First-principles data

According to r2SCAN, ScZr4Co5 in P4/mmm has a volume of 16 A^3/atom.

According to HSE06+D3(BJ), Sc substituting for Hf in HfZrSSe3 in P-3m1 (1 in 8) has a calculated widest gap in the density of states around EF of 0.887 eV and a calculated energy gap between occupied and unoccupied states of 0.000 eV.

At the AM05 level, a platinum atom occupying a copper lattice site in InCu2Sc2 in P4/mbm (substituted fraction x = 1/12) shows an electronic density of states near the Fermi level (within about 0.4 eV) of 0.682 states/eV per atom.

At the r2SCAN level, TaBSe in R-3m (remark: doubtful: it includes the strain energy of another functional's geometry) shows a formation energy per atom of -0.9 eV/atom.

At the HSE06 level, CaH2F4 in Fddd shows a calculated Eg of 10.0 eV.

At the PBEsol+D3(BJ)+SOC level, an ordered Ga0.5Al0.5P(001) slab in P2/m (6.5 Å thick film) shows a valence band maximum below the vacuum level of 5.6 eV.

At the r2SCAN level, ZnCsAs in C2/m shows a formation energy per atom of -0.6 eV/atom.

According to LDA, a copper atom occupying a niobium lattice site in rock-salt NbC (substituted fraction x = 1/16) has an electronic density of states near the Fermi level (within about 0.4 eV) of 0.414 states/eV per atom.

At the BEEF-vdW level, ordered Cs0.5Rb0.5NbN2 in F-43m shows a Poisson's ratio νH in the Hill approximation of 0.356, a polycrystalline longitudinal elastic wave velocity vl of 5.595 km s⁻¹, a polycrystalline transverse sound velocity of 2.647 km s⁻¹ and a θD from the mean sound velocity of 315.3 K.

At the r2SCAN level, PdCoRh2Sc4 in R-3m shows a formation energy per atom of -0.8 eV/atom.

At the HISS level, a (100) film of FePd2Cu (about 8 Å thick ({110} on the underlying tetragonal axes)) shows a work function Φ of 4.6 eV.

At the r²SCANh level, a zinc atom occupying an indium lattice site (site 1 of 8) in ordered InP0.25As0.375Sb0.375 in Cm (substituted fraction x = 1/24) shows a calculated energy gap between occupied and unoccupied states of 0.000 eV.